PET-MAD-S 1.6 (machine-learned potential) predicts that Ta4Nb3C7 [#166] (-3% biaxial strain in the (0001) plane) has an E_strained − E_unstrained of 23.27 meV/atom and a mean biaxial stress (tension positive) of -12.14 GPa.
PBEsol gives Cu2CdSnO4 [C2/m] (-1% biaxial strain in the (001) plane) an E_strained − E_unstrained of 2.218 meV/atom and a mean biaxial stress (tension positive) of -2.274 GPa.
PET-OMat-S (machine-learned potential) predicts that Co3GeSi2 [Cmmm] (+2% biaxial strain in the (010) plane) has an E_strained − E_unstrained of 5.161 meV/atom and a mean biaxial stress (tension positive) of 3.502 GPa.
MACE-MPA-0 (machine-learned potential) predicts that V3Mn3Ga2N2 [P-4m2] (-1% biaxial strain in the (110) plane) has an E_strained − E_unstrained of 2.025 meV/atom and a mean biaxial stress (tension positive) of -2.713 GPa.
PET-OMat-S+D3(BJ) (machine-learned potential) gives SnSSe [#164] (-2.4% biaxial strain in the (0001) plane, other dimensions held) an E_strained − E_unstrained of 14.00 meV/atom and a mean biaxial stress (tension positive) of -4.167 GPa.
GFN1-xTB (tight binding) predicts that ZrTi4N5 [#71] (+2% biaxial strain in the (001) plane) has an E_strained − E_unstrained of 10.89 meV/atom and a mean biaxial stress (tension positive) of 8.128 GPa.
LDA predicts that CsCaI2Br [#47] (+2% biaxial strain in the (001) plane) has an E_strained − E_unstrained of 4.459 meV/atom and a mean biaxial stress (tension positive) of 0.935 GPa.
CHGNet 0.3.0+D3(BJ) (machine-learned potential) predicts that Ba3Cd2As4 [#12] (-0.5% biaxial strain in the (100) plane) has an E_strained − E_unstrained of 0.177 meV/atom and a mean biaxial stress (tension positive) of -0.198 GPa.